* SSeSn₄Te₄ (P2/m): r2SCAN meta-GGA (remark: doubtful: it includes the strain energy of another functional's geometry) mixing enthalpy with respect to R3̄m Sn₂Te₂Se and R3̄m Sn₂Te₂S 2.113 meV atom⁻¹